DFT results

Task: estimate the r2SCAN+U+rVV10 result for Pb2Cu3O2(NO3)2(SeO3)2 in Cmc21.
Answer: heat of formation -0.86 eV/atom

Q: What does r2SCAN+rVV10 give for C₅H₄O₂ in Pna2₁?
A: The hole effective mass along b is 15 m0 and the hole effective mass along the c axis is 27 m0.

Task: estimate the r2SCAN+rVV10 result for PtTiF6 in C2/m.
Answer: Ti–F nearest-neighbor distance 1.79 Å and Pt–F nearest-neighbor distance 1.98 Å

Q: What does r2SCAN+rVV10 give for C6H8FeN8O2S2 in C2/c?
A: The average net Bader charge per Fe atom is 1.55 e, the average net Bader charge per C atom is 0.89 e, the average net Bader charge per O atom is -1.25 e, the average net Bader charge per N atom is -1.00 e, the average net Bader charge per H atom is 0.41 e and the average net Bader charge per S atom is 0.14 e.

Q: What does r2SCAN+U give for Mn₆O₇F₅ in P1?
A: The splitting between the top valence band and the next same-spin band is 0.30 eV.

Q: What does DFT-r2SCAN give for Sr2Pd5Sn4 in Fmmm?
A: The bare conduction-electron plasma energy Ep is 3.44 eV, the minimum unscreened ħω_p over polarizations is 2.97 eV, the energy of the lowest plasmon mode is 11.63 eV, the −ε1/ε2 at 633 nm is 0.24, the solar-weighted absorptance of an optically thick sample is 44 % and the light transmittance τv of a 10 nm layer is 40 %.

Task: estimate the DFT-r2SCAN result for L12 NiPt₃ in Pm3̄m.
Answer: mean atomic volume 14.3 Å³ per atom

Task: estimate the DFT-r2SCAN result for Ca₂MgRh₃ in P6₃/mmc.
Answer: density of states at the Fermi level 0.51 per eV per atom

Q: What does r2SCAN+rVV10 give for BaAg₂Te₂ in Pnma?
A: The D_calc is 6.81 g/cc.

Q: What does r2SCAN+rVV10 shifted to the HSE06 gap give for KNa₂AsBr₆ in R3?
A: The n(E ⊥ c) at 589 nm is 2.09 and the refractive index along the c axis at 589 nm is 2.10.

Task: estimate the r2SCAN shifted to the HSE06 gap result for RbCuHF₆ in P1.
Answer: refractive index at 26° from [001] at a wavelength of 589 nm 1.59, refractive index at 589 nm in a direction 52° from the b axis 1.76 and principal refractive index at 589 nm (42° from a) 1.80

Task: estimate the r2SCAN+U result for Ni₂InSnO₆ in R3.
Answer: heat of formation -1.52 eV/atom

Task: estimate the DFT-r2SCAN result for Ce₃NiPt₂InSn₂ in Amm2.
Answer: Ce 5d contribution to N(EF) in states per eV per Ce atom 0.29, Ce 4f contribution to N(EF) in states per eV per Ce atom 1.75, Ni 3d contribution to N(EF) in states per eV per Ni atom 0.16, Pt 5d contribution to N(EF) in states per eV per Pt atom 0.073, In 5s contribution to N(EF) in states per eV per In atom 0.018 and In 5p contribution to N(EF) in states per eV per In atom 0.19

Task: estimate the DFT-r2SCAN result for VAu₃ in P4/mmm.
Answer: per-atom electron population of the occupied V(3d) states 3.9, normalized first moment of the occupied V 3d projected density of states about EF -1.62 eV, per-atom electron population of the occupied Au(5d) states 9.7 and normalized first moment of the occupied Au 5d projected density of states about EF -4.61 eV

Task: estimate the r2SCAN+rVV10 result for La₈Ge₃AsTe₄ in R3̄m.
Answer: magnitude of CQ(As) 10.8 MHz and highest As NQR frequency 5.40 MHz

Q: What does r2SCAN+rVV10 give for Na(O₂)F₂ in P1̄?
A: The hole DOS effective mass is 11 m0, the Nv at room temperature is 9e+20 cm^-3 and the splitting between the top valence band and the next same-spin band is 0.03 eV.

Q: What does DFT-r2SCAN give for SrAu₂GaSn in I4̄m2?
A: The bare conduction-electron plasma energy Ep is 5.88 eV, the minimum unscreened ħω_p over polarizations is 4.70 eV, the energy of the lowest plasmon mode is 12.33 eV, the −ε1/ε2 at 633 nm is 1.1, the solar-weighted absorptance of an optically thick sample is 32 % and the light transmittance τv of a 10 nm layer is 37 %.

Task: estimate the r2SCAN+U+rVV10 result for CdFe₂I₂Br₆ in P3̄.
Answer: average Bader volume per Cd atom 17.2 Å³, average Bader volume per Fe atom 13.2 Å³, average Bader volume per I atom 48.8 Å³ and average Bader volume per Br atom 36.7 Å³

Q: What does DFT-HSE06 give for Y₆PtTe₅ in C2/m?
A: The theoretical electronic band gap Eg with SOC included is 0.00 eV.

Task: estimate the DFT-r2SCAN result for the 193Ir Mössbauer parameters of Ti₃Ir₂Zn₃ in P6̄2m.
Answer: isomer shift at Ir nuclei with respect to a metallic Ir absorber 2.14 mm/s

Task: estimate the r2SCAN+rVV10 result for C₇H₁₅NO₁₀Zn in P1̄.
Answer: H–O nearest-neighbor distance 0.98 Å, H–C nearest-neighbor distance 1.08 Å, C–O nearest-neighbor distance 1.25 Å, N–C nearest-neighbor distance 1.33 Å, NN C–C separation 1.38 Å and Zn–O nearest-neighbor distance 2.03 Å

Q: What does DFT-r2SCAN give for ScFeC in Cmmm?
A: The per-atom electron population of the occupied Sc(3d) states is 1.9, the normalized first moment of the occupied Sc 3d projected density of states about EF is -2.41 eV, the per-atom electron population of the occupied Fe(3d) states is 6.7, the normalized first moment of the occupied Fe 3d projected density of states about EF is -2.65 eV, the per-atom electron population of the occupied C(2p) states is 3.5 and the normalized first moment of the occupied C 2p projected density of states about EF is -3.93 eV.

Task: estimate the DFT-r2SCAN result for MgAg₆Al₅ in Cmmm.
Answer: CIELAB lightness L* 87, CIELAB red-green coordinate a* 3, CIELAB yellow-blue coordinate b* 1 and colour coordinate C* (CIELAB) 4

Q: What does DFT-r2SCAN give for SrYb₂(PO₄)₂·2H₂O in C2/m?
A: The ε2 at 0.5 eV excluding the intraband (Drude) term is 1.4, the ε2 at 0.75 eV excluding the intraband (Drude) term is 1.8, the ε2 at 1 eV excluding the intraband (Drude) term is 1.2, the ε2 at 1.25 eV excluding the intraband (Drude) term is 0.63, the ε2 at 1.5 eV excluding the intraband (Drude) term is 0.80 and the ε2 at 2 eV excluding the intraband (Drude) term is 1.2.

Task: estimate the DFT-r2SCAN result for Rh₇Bi₄S₄ in C2/m.
Answer: ħω_p 2.17 eV, rms Fermi velocity ⟨v_F²⟩^(1/2) 2.53 ×10⁵ m/s, ρ0λ product 29.0 ×10⁻¹⁶ Ω m², minimum plasma energy ħω_p 1.89 eV, maximum Drude plasma frequency 2.41 eV and resistivity × MFP along the best axis 24.1 ×10⁻¹⁶ Ω m²

Task: estimate the DFT-r2SCAN result for MnPt₂Ga₂ in Pmmn.
Answer: average net Bader charge per Mn atom 0.98 e, average net Bader charge per Pt atom -1.15 e and average net Bader charge per Ga atom 0.67 e

Task: estimate the DFT-r2SCAN result for PbHfGe2O7 in C2.
Answer: splitting of the top two valence bands 0.85 eV

Q: What does DFT-r2SCAN give for Nb6CrGa2 in P-62m?
A: The spectral reflectance R(λ) at 450 nm is 55 %, the spectral reflectance R(λ) at 550 nm is 55 %, the spectral reflectance R(λ) at 633 nm is 57 % and the spectral reflectance R(λ) at 650 nm is 57 %.

Task: estimate the DFT-r2SCAN result for MgRh₂Ga₄ in P4₂/mnm.
Answer: density of states at the Fermi level 0.33 per eV per atom

Q: What does DFT-r2SCAN give for Ti2GeC MAX phase in P63/mmc?
A: The 11 component of the elastic stiffness tensor in Voigt notation is 305 GPa, the 12 component of the elastic stiffness tensor in Voigt notation is 82.6 GPa, the 13 component of the elastic stiffness tensor in Voigt notation is 102 GPa, the 33 component of the elastic stiffness tensor in Voigt notation is 315 GPa and the 44 component of the elastic stiffness tensor in Voigt notation is 125 GPa.

Task: estimate the DFT-r2SCAN result for Y₃In₃Al in C2/m.
Answer: net magnetization 0.00 Bohr magnetons per atom

Q: What does DFT-r2SCAN give for Eu₂O₂(CO₃) in Cmcm?
A: The carbon electric field gradient (Vzz) is 2.90 ×10²¹ V/m² and the electric field gradient asymmetry η at the carbon nucleus is 0.11.